Simulation summary

When Im-3m Na(100) on top of P42/mnm FeF2(110) is calculated with r2SCAN+rVV10, the shortest nearest-neighbor distance across the interface is 2.21 Å and the interface dipole potential step ΔV is -1.56 eV.
We ran r2SCAN+rVV10 on Fm-3m Al(111) on top of P-3m1 ZrSe2(0001) and found that its shortest nearest-neighbor distance across the interface is 2.64 Å and its interface dipole potential step ΔV is -1.17 eV.
When Fm-3m Ag(110) on top of C2/c LaNbO4(010) is calculated with r2SCAN+rVV10, the shortest nearest-neighbor distance across the interface is 2.34 Å and the interface dipole potential step ΔV is 0.628 eV.
We ran r2SCAN+rVV10 on Pm-3n Nb3Sn(100) on top of I-43d Sc4C3(100) and found that its shortest nearest-neighbor distance across the interface is 2.05 Å.
When Pm-3m CoAl(110) on top of Ia-3 La2O3(110) is calculated with r2SCAN+rVV10, the shortest nearest-neighbor distance across the interface is 1.85 Å and the interface dipole potential step ΔV is 3.14 eV.
When Fm-3m Au(110) on top of R-3m KHoS2(10-14) is calculated with r2SCAN+rVV10, the shortest nearest-neighbor distance across the interface is 2.44 Å and the interface dipole potential step ΔV is 1.76 eV.
When Fm-3m Pd(111) on F-43m LiAlGe(110) is calculated with r2SCAN+rVV10, the shortest nearest-neighbor distance across the interface is 2.34 Å and the interface dipole potential step ΔV is 1.62 eV.
We ran r2SCAN+rVV10 on Fm-3m Pt(100) on top of Amm2 KNbO3(100), coincidence cell 2 and found that its shortest nearest-neighbor distance across the interface is 2.07 Å and its interface dipole potential step ΔV is 3.18 eV.
When P42/mnm RuO2(110) on top of P42/mnm MgF2(110) is calculated with r2SCAN+rVV10, the shortest nearest-neighbor distance across the interface is 2.02 Å and the interface dipole potential step ΔV is -1.00 eV.
When Pm-3m FeRh(100) on top of P63/mmc Ru(10-10) is calculated with r2SCAN+rVV10, the shortest nearest-neighbor distance across the interface is 2.27 Å.
We ran r2SCAN+rVV10 on P6222 CrSi2(10-10) on top of Fm-3m KCl(100), coincidence cell 2 and found that its shortest nearest-neighbor distance across the interface is 2.34 Å.
When Cmmm Nb5B6(010) on top of P-3m1 La2O3(0001) is calculated with r2SCAN+rVV10, the shortest nearest-neighbor distance across the interface is 2.10 Å and the interface dipole potential step ΔV is 1.35 eV.
We ran r2SCAN+rVV10 on Fm-3m Au(111) on top of Cmc21 Si2N2O(010) and found that its shortest nearest-neighbor distance across the interface is 2.22 Å and its interface dipole potential step ΔV is -0.644 eV.
When Fm-3m Al(111) on top of Pna21 ZnGeN2(100) is calculated with r2SCAN+rVV10, the shortest nearest-neighbor distance across the interface is 1.87 Å and the interface dipole potential step ΔV is -0.510 eV.
We ran r2SCAN+rVV10 on P41212 Ti5Si4(001) on Pm-3m RbAu(110) and found that its shortest nearest-neighbor distance across the interface is 2.39 Å and its interface dipole potential step ΔV is 1.98 eV.
We ran r2SCAN+rVV10 on Fm-3m ThN(100) on top of I-4 Cu2ZnSnS4(100) and found that its shortest nearest-neighbor distance across the interface is 2.83 Å and its interface dipole potential step ΔV is -1.59 eV.
We ran r2SCAN+rVV10 on P6/mmm SrAg5(10-10) on top of P-3m1 CaMg2N2(0001) and found that its shortest nearest-neighbor distance across the interface is 2.45 Å and its interface dipole potential step ΔV is 1.16 eV.
We ran r2SCAN+rVV10 on Fm-3m Pt(100) on top of Ia-3 Sc2O3(100), coincidence cell 3 and found that its shortest nearest-neighbor distance across the interface is 2.02 Å and its interface dipole potential step ΔV is 0.920 eV.
We ran r2SCAN+rVV10 on Im-3m Na(110) on P-31m Ta2N(0001), fit 2 and found that its shortest nearest-neighbor distance across the interface is 2.28 Å.
When C2/m Nb2Se(001) on top of C2/m AlWO4(20-1) is calculated with r2SCAN+rVV10, the shortest nearest-neighbor distance across the interface is 2.05 Å and the interface dipole potential step ΔV is -1.31 eV.
We ran r2SCAN+rVV10 on P-3m1 Sb2Te(0001) on P21/m ZrSe3(001) and found that its shortest nearest-neighbor distance across the interface is 3.70 Å and its interface dipole potential step ΔV is -0.613 eV.
We ran r2SCAN+rVV10 on Fm-3m ThN(111) on Cc Ga2S3(010) and found that its shortest nearest-neighbor distance across the interface is 2.68 Å.
When Cmcm ScSi(001) on top of Fm-3m CaF2(111), coincidence cell 3 is calculated with r2SCAN+rVV10, the shortest nearest-neighbor distance across the interface is 2.10 Å and the interface dipole potential step ΔV is 1.13 eV.
We ran r2SCAN+rVV10 on P-31c Ti3O(10-11) on top of Pm-3m CsBr(110), coincidence cell 2 and found that its shortest nearest-neighbor distance across the interface is 2.76 Å and its interface dipole potential step ΔV is 2.02 eV.